First-principles data

r2SCAN meta-GGA run on amorphous In-Zn oxide (In:Zn = 5:1), O atom (bonded to 2 In and 2 Zn; to 1 In and 2 Zn without the defect; 3.96 Å from the defect) at an O vacancy holding one H (charge +1; as H on metal; the missing O was bonded to 4 In; nearest metals In at 2.0 Å, In at 2.3 Å, In at 2.5 Å, In at 2.9 Å and Zn at 3.4 Å) (remark: not checked against measurements; a learned potential made the glass; without the cell's charged background, about 0.2 eV higher per unit of positive charge; with the core hole its sign may differ) finished: initial-state ΔBE(O 1s) vs. the O mean in the defect-free film = -0.15 eV, initial-state O 1s core-level binding energy shift relative to the same atom in the defect-free structure = 0.35 eV
r2SCAN meta-GGA run on In-Ga-O in the amorphous phase (In:Ga at. ratio 1:5), O atom (bonded to 1 In and 2 Ga; 2.62 Å from the defect) at an O vacancy holding two H (charge 0; as two H on metals; the missing O was bonded to 1 In and 2 Ga; nearest metals Ga at 1.6 Å, Ga at 2.1 Å, In at 2.4 Å, Ga at 3.2 Å and Ga at 3.6 Å) (remark: not checked against measurements; a learned potential made the glass; with the core hole its sign may differ) finished: initial-state ΔBE(O 1s) vs. the O mean in the defect-free film = -0.41 eV, initial-state O 1s core-level binding energy shift relative to the same atom in the defect-free structure = -0.06 eV
r2SCAN meta-GGA run on Ga-Zn-O in the amorphous phase (Ga:Zn at. ratio 5:1), O atom (bonded to 2 Ga and 1 Zn; 3.12 Å from the defect) at interstitial H (charge -1; as a hydroxyl; nearest metals Ga at 2.4 Å, Ga at 2.5 Å, Ga at 2.6 Å, Ga at 2.6 Å and Ga at 2.9 Å) (remark: not checked against measurements; a learned potential made the glass; metals trap two of the electrons; includes a lasting rearrangement of the glass; without the cell's charged background, about 0.2 eV higher per unit of positive charge; with the core hole its sign may differ) finished: initial-state ΔBE(O 1s) vs. the O mean in the defect-free film = 0.23 eV, initial-state O 1s core-level binding energy shift relative to the same atom in the defect-free structure = -0.04 eV
r2SCAN meta-GGA run on amorphous Ga-Zn oxide (Ga:Zn = 1:1), O atom (bonded to 2 Ga and 1 Zn; 2.95 Å from the defect) at an O vacancy holding one H (charge +1; as H on metal; the missing O was bonded to 1 Ga and 2 Zn; nearest metals Ga at 1.7 Å, Zn at 2.0 Å, Zn at 2.2 Å, Zn at 2.9 Å and Zn at 3.8 Å) (remark: not checked against measurements; a learned potential made the glass; without the cell's charged background, about 0.2 eV higher per unit of positive charge; with the core hole its sign may differ) finished: initial-state ΔBE(O 1s) vs. the O mean in the defect-free film = 0.11 eV, initial-state O 1s core-level binding energy shift relative to the same atom in the defect-free structure = 0.15 eV
r2SCAN meta-GGA run on non-crystalline In–Ga–Zn oxide with [In]:[Ga]:[Zn] = 2:3:1, O atom (of a hydroxyl; neighbours Ga at 1.89 Å (which has 4 O), In at 2.14 Å (4 O); H at 0.990 Å; 0.99 Å from the defect) at an O vacancy holding two H (charge +2; as one H on metal and a hydroxyl; the missing O was bonded to 1 In and 2 Ga; nearest metals Ga at 1.8 Å, In at 2.2 Å, Ga at 2.5 Å, Ga at 3.4 Å and Ga at 3.8 Å) (remark: not checked against measurements; a learned potential made the glass; without the cell's charged background, about 0.2 eV higher per unit of positive charge; with the core hole its sign may differ) finished: initial-state ΔBE(O 1s) vs. the O mean in the defect-free film = 0.83 eV, initial-state O 1s core-level binding energy shift relative to the same atom in the defect-free structure = 1.44 eV
r2SCAN meta-GGA run on low-density a-InGaZnO₄ model with ρ = 5.24 g·cm⁻³, O atom (bonded to 2 In, 1 Ga and 1 Zn; 2.78 Å from the defect) at an O vacancy holding one H (charge -1; as H on metal; the missing O was bonded to 1 In, 1 Ga and 1 Zn; nearest metals Ga at 1.5 Å, Zn at 1.7 Å, In at 2.3 Å, Zn at 3.0 Å and Zn at 3.3 Å) (remark: not checked against measurements; a learned potential made the glass; it may ionize in a larger cell; metals trap two of the electrons, and in HSE06 such forms are almost never as stable as charge +1; without the cell's charged background, about 0.2 eV higher per unit of positive charge; with the core hole its sign may differ) finished: initial-state ΔBE(O 1s) vs. the O mean in the defect-free film = -0.32 eV, initial-state O 1s core-level binding energy shift relative to the same atom in the defect-free structure = -0.42 eV
r2SCAN meta-GGA run on Ga-Zn-O in the amorphous phase (Ga:Zn at. ratio 2:1), O atom (bonded to 2 Ga and 1 Zn; 3.11 Å from the defect) at interstitial H (charge -1; as a hydroxyl; nearest metals Ga at 2.4 Å, Ga at 2.5 Å, Ga at 2.6 Å, Ga at 2.8 Å and Zn at 3.0 Å) (remark: not checked against measurements; a learned potential made the glass; metals trap two of the electrons; includes a lasting rearrangement of the glass; without the cell's charged background, about 0.2 eV higher per unit of positive charge; with the core hole its sign may differ) finished: initial-state ΔBE(O 1s) vs. the O mean in the defect-free film = -0.12 eV, initial-state O 1s core-level binding energy shift relative to the same atom in the defect-free structure = 0.03 eV